Q: What does r²SCAN-D4//PBE0-D3(BJ) give for the gas-phase reaction Y(NHMe)3 → Y(NHMe)2 + NHMe (remark: not checked against measurements)?
A: The enthalpy of bond dissociation at 298 K is 345.1 kJ mol⁻¹.

Q: What does ωB97M(2)//PBE0-D3(BJ) give for the gas-phase reaction MgCl → Mg + Cl (remark: not checked against measurements)?
A: The enthalpy of bond dissociation at 298 K is 310.5 kJ mol⁻¹.

Q: What does ωB97M(2)//PBE0-D3(BJ) give for the gas-phase reaction Fe(C6H6)(dmbd) → Fe(dmbd) + C6H6 (dmbd: 2,3-dimethylbutadiene) (remark: not checked against measurements; far from the other functionals)?
A: The enthalpy of bond dissociation at 298 K is 479.7 kJ mol⁻¹.

Q: What does r²SCAN-D4//PBE0-D3(BJ) give for the gas-phase reaction GeCpMe3 → GeMe3 + Cp (remark: not checked against measurements)?
A: The enthalpy of bond dissociation at 298 K is 252.7 kJ mol⁻¹.

Task: estimate the CCSD(T)//PBE0-D3(BJ) result for the gas-phase reaction TiCl(NH2)3 → TiCl(NH2)2 + NH2 (remark: not checked against measurements).
Answer: enthalpy of bond dissociation at 298 K 358.0 kJ mol⁻¹

Task: estimate the r²SCAN-D4//PBE0-D3(BJ) result for the gas-phase reaction ZrCp2(NEtMe)2 → ZrCp2(NEtMe) + NEtMe (remark: not checked against measurements).
Answer: enthalpy of bond dissociation at 298 K 268.2 kJ mol⁻¹

Q: What does r²SCAN-D4//PBE0-D3(BJ) give for the gas-phase reaction AgCp → Ag + Cp (remark: not checked against measurements)?
A: The enthalpy of bond dissociation at 298 K is 147.5 kJ mol⁻¹.

Task: estimate the r²SCAN-D4//PBE0-D3(BJ) result for the gas-phase reaction ZnMe(OEt) → ZnMe + OEt (remark: not checked against measurements).
Answer: enthalpy of bond dissociation at 298 K 344.4 kJ mol⁻¹

Task: estimate the r²SCAN-D4//PBE0-D3(BJ) result for the gas-phase reaction ZnMe2(NHMe2) → ZnMe2 + HNMe2 (remark: not checked against measurements).
Answer: enthalpy of bond dissociation at 298 K 39.9 kJ mol⁻¹

Task: estimate the CCSD(T)//PBE0-D3(BJ) result for the gas-phase reaction ZnCl(OSiH3) → Zn(OSiH3) + Cl.
Answer: enthalpy of bond dissociation at 298 K 436.3 kJ mol⁻¹

Q: What does PBE0-D3(BJ) give for the gas-phase reaction W(CO)5(PEt3) → W(CO)5 + PEt3 (remark: this method missed its lab check)?
A: The enthalpy of bond dissociation at 298 K is 239.4 kJ mol⁻¹ and the entropy change of the reaction at 298 K and 1 bar is 191 J/(mol K).

Task: estimate the ωB97M(2)//PBE0-D3(BJ) result for the gas-phase reaction NiBr2 → NiBr + Br.
Answer: enthalpy of bond dissociation at 298 K 289.6 kJ mol⁻¹

Q: What does ωB97M(2)//PBE0-D3(BJ) give for the gas-phase reaction Y(hfac)3 → Y(hfac)2 + hfac (hfac: hexafluoroacetylacetonato) (remark: not checked against measurements)?
A: The enthalpy of bond dissociation at 298 K is 498.0 kJ mol⁻¹.

Q: What does CCSD(T)//PBE0-D3(BJ) give for the gas-phase reaction W(C2H4)(CO)5 → W(CO)5 + C2H4?
A: The enthalpy of bond dissociation at 298 K is 140.7 kJ mol⁻¹.

Q: What does ωB97M-V//PBE0-D3(BJ) give for the gas-phase reaction BiMe2Br → BiMe2 + Br (remark: not checked against measurements)?
A: The enthalpy of bond dissociation at 298 K is 268.6 kJ mol⁻¹, the ΔG_rxn at 298 K and 1 bar is 231 kJ mol⁻¹, the ΔG_rxn at 500 K and 1 bar is 206 kJ mol⁻¹ and the ΔG_rxn at 700 K and 1 bar is 180 kJ mol⁻¹.

Task: estimate the ωB97M(2)//PBE0-D3(BJ) result for the gas-phase reaction AlH2(NHMe) → AlH2 + NHMe (remark: not checked against measurements).
Answer: enthalpy of bond dissociation at 298 K 431.0 kJ mol⁻¹

Q: What does ωB97M-V//PBE0-D3(BJ) give for the gas-phase reaction HfCl4(SMe2) → HfCl4 + Me2S (remark: not checked against measurements)?
A: The enthalpy of bond dissociation at 298 K is 74.9 kJ mol⁻¹, the ΔG_rxn at 298 K and 1 bar is 29 kJ mol⁻¹, the ΔG_rxn at 500 K and 1 bar is -3 kJ mol⁻¹ and the ΔG_rxn at 700 K and 1 bar is -34 kJ mol⁻¹.

Task: estimate the ωB97M-V//PBE0-D3(BJ) result for the gas-phase reaction Te(hmds)2 → Te(hmds) + hmds (hmds: bis(trimethylsilyl)amido) (remark: not checked against measurements).
Answer: enthalpy of bond dissociation at 298 K 241.5 kJ mol⁻¹, ΔG_rxn at 298 K and 1 bar 166 kJ mol⁻¹, ΔG_rxn at 500 K and 1 bar 115 kJ mol⁻¹ and ΔG_rxn at 700 K and 1 bar 64 kJ mol⁻¹

Task: estimate the ωB97M(2)//PBE0-D3(BJ) result for the gas-phase reaction CBr2 → CBr + Br.
Answer: enthalpy of bond dissociation at 298 K 261.9 kJ mol⁻¹

Q: What does CCSD(T)//PBE0-D3(BJ) give for the gas-phase reaction Ba(OMe)2 → Ba(OMe) + OMe (remark: not checked against measurements)?
A: The enthalpy of bond dissociation at 298 K is 380.7 kJ mol⁻¹.

Q: What does ωB97M(2)//PBE0-D3(BJ) give for the gas-phase reaction SnF4(C2H4) → SnF4 + C2H4 (remark: not checked against measurements; a ligand is only loosely held)?
A: The enthalpy of bond dissociation at 298 K is 31.2 kJ mol⁻¹.

Task: estimate the PBE0-D3(BJ) result for the gas-phase reaction TaEtCl4 → TaCl4 + Et.
Answer: enthalpy of bond dissociation at 298 K 207.4 kJ mol⁻¹ and entropy change of the reaction at 298 K and 1 bar 190 J/(mol K)

Q: What does CCSD(T)//PBE0-D3(BJ) give for the gas-phase reaction TaMe → Ta + Me (remark: spin-orbit coupling is treated only roughly)?
A: The enthalpy of bond dissociation at 298 K is 206.1 kJ mol⁻¹.

Task: estimate the r²SCAN-D4//PBE0-D3(BJ) result for the gas-phase reaction GaMe2(CH2Ph) → GaMe2 + CH2Ph (remark: not checked against measurements).
Answer: enthalpy of bond dissociation at 298 K 240.5 kJ mol⁻¹